* Ca2ZnO3 in Immm: TM formation energy -2.45 eV/atom
* rhombohedral vanadium molybdenum fluoride VMoF6 in R-3, #148: PBEsol formation energy -2.52 eV/atom
* monoclinic B2SbAs in Cm, #8, ordered Cm structure with 44% unlike-atom pairs: HSE06 formation energy 0.16 eV/atom
* hexagonal sodium niobium vanadium sulfide Na2NbVS4 in P-6m2, #187: r2SCAN formation energy -1.35 eV/atom
* CuNiPt2 in P-1: PET-OMat-S (machine-learned potential) formation energy -0.08 eV/atom
* Cd6S2SeTe3 in C2/m: r2SCAN formation energy -0.50 eV/atom
* trigonal yttrium iron iodide YFeI in P-3m1, #164: PET-OMat-S (machine-learned potential) (remark: doubtful: it includes the strain energy of another functional's geometry) formation energy -0.78 eV/atom
* tetragonal FeNi2Pd2Cu3 intermetallic in P4mm, #99: PET-OMat-S (machine-learned potential) formation energy -0.04 eV/atom
* tetragonal titanium nickel germanide TiNi4Ge5 in P4/mmm, #123: PET-OMat-S (machine-learned potential) formation energy -0.14 eV/atom
* trigonal Ca3HfRh8 intermetallic in P3m1, #156: r2SCAN formation energy -0.48 eV/atom
* Cu2ZnSiSSe3 in Cc: r2SCAN formation energy -0.53 eV/atom
* trigonal hafnium platinum phosphide HfPt2P2 in P-3m1, #164: rMS-RPBEl formation energy -0.71 eV/atom
* rhombohedral In2Al5P3Bi4 in R3m, #160: LDA (remark: doubtful: it includes the strain energy of another functional's geometry) formation energy -0.05 eV/atom
* tetragonal Ru4Rh intermetallic in I4/m, #87: vdW-DF-cx (remark: doubtful: it includes the strain energy of another functional's geometry) formation energy 0.08 eV/atom
* orthorhombic molybdenum vanadium sulfide Mo3VS8 in Cmcm, #63: rVV10 formation energy -0.97 eV/atom
* C4H10N4S2 in P21/c: SevenNet-0+D3(BJ) (machine-learned potential) formation energy -0.17 eV/atom